Simulation summary

r2SCAN on r2SCAN+rVV10 geometries predicts that a surface Mo atom (bonded to H and 10 Mo, and to C of the adsorbate; level with the adsorbate-free surface's top heavy atom) beside reacted AlEt3 (split into C4H10Al (on Mo) and C2H5 (on Mo)) on bare Mo(110) (coverage 0.89 per nm²) (remark: other products may be lower) has a Bader charge of Mo (ground state) of 0.11 e and a Bader charge of Mo (with the core hole, counting its charge) of -0.33 e.
r2SCAN on r2SCAN+rVV10 geometries gives a Mo atom (bonded to 5 Cl, and to 3 Ir of the surface) of intact adsorbed MoCl5 on pristine Ir(111) (adsorption density 0.98 nm⁻²) (remark: may be in another magnetic state) a Bader charge of Mo (ground state) of 1.62 e, a Bader charge of Mo (with the core hole, counting its charge) of 1.17 e and an adsorbate's gain of Bader electrons with the core hole (which overstates the charge transfer) of 1.25.
r2SCAN on r2SCAN+rVV10 geometries predicts that a Mo atom (bonded to 2 O and 2 Cl, and to O of the surface) of intact adsorbed MoO2Cl2 on Si0.5Ge0.5(100), with OH on each dimer's Si and H on its Ge, on alternate sides of the row (coverage 0.82 per nm²) (remark: one random arrangement of the alloy; at best metastable, as a reacted form is lower; less sure, as electrons probably drifted into a level that the hole pulls down) has a Bader charge of Mo (with the core hole, counting its charge) of 2.10 e and an adsorbate's gain of Bader electrons with the core hole (which overstates the charge transfer) of 0.73.
DFT-r2SCAN gives Mo_i in amorphous Ta50N32O18 (largest interstitial voids as initial sites, relaxed, arithmetic mean over sites) (remark: a learned potential made the glass) a Bader charge of Mo (at the easiest hop's saddle) of 1.02 e, a Bader volume of Mo (at the easiest hop's saddle) of 15.2 Å³, a magnetic moment of Mo (at the easiest hop's saddle) of 0.4 μB and a distance from Mo to its nearest atom (at the easiest hop's saddle) of 1.97 Å.